{"formula": "V2GaC", "sg": "P63/mmc", "xc": "GAM", "density of states within about 0.4 eV of the Fermi level [states/eV per atom]": 0.561}
{"formula": "Nb3MoAl2C2", "sg": "P3m1", "case": "(11-20) surface, 7.7 Å film", "xc": "N12", "calculated band gap [eV]": 0.00}
{"formula": "WNi6Cu5", "sg": "Cmmm", "xc": "SevenNet-l3i5 (machine-learned potential)", "elastic Debye temperature [K]": 357.0}
{"formula": "PtAu", "sg": "P4/nmm", "case": "(001) surface, 8.1 Å film", "xc": "PBEsol", "surface energy [J/m2]": 1.29}
{"formula": "Nb2AlSb3", "sg": "P-4m2", "xc": "r²SCAN", "density of states within about 0.4 eV of the Fermi level [states/eV per atom]": 0.252}
{"formula": "Cs2KCuF6", "sg": "Fm-3m", "xc": "r2SCAN+D4", "largest spin moment on one atom [μB]": 1.228}
{"formula": "Fe5Pt4Pd", "sg": "P4/mmm", "case": "(110)-oriented surface, 3.8 Å thick layer", "xc": "PBEsol", "mean distance to the nearest neighbour [Å]": 2.544, "distance between the film's outermost nuclei [Å]": 1.883, "shortest distance between two atoms [Å]": 2.496}
{"formula": "TaPtSe5", "sg": "Cmcm", "case": "two-dimensional crystal, 2 layers thick", "xc": "HSE06+D3(BJ)", "calculated band gap [eV]": 0.00}
{"formula": "Ti8GaC4", "sg": "C2/m", "case": "Ta atom occupying a Ti lattice site (Ta_{Ti}) (site 2 of 2), site fraction 1/16", "xc": "LDA", "density of states within about 0.4 eV of the Fermi level [states/eV per atom]": 0.613}
{"formula": "Pt3In", "sg": "C2/m", "case": "neutral Pt vacancy (site 3 of 3), 32-atom cell", "xc": "HISS", "density of states within about 0.4 eV of the Fermi level [states/eV per atom]": 0.405}
{"formula": "Hf3ZrSe6Te2", "sg": "Cm", "case": "sheet, 1 layer", "xc": "r²SCAN", "remark": "doubtful: it includes the strain energy of another functional's geometry", "formation energy [eV/atom]": -1.40}
{"formula": "BaGa3Si", "sg": "I4mm", "case": "neutral Si vacancy, 45-atom cell", "xc": "r2SCAN+SOC", "density of states within about 0.4 eV of the Fermi level [states/eV per atom]": 0.278}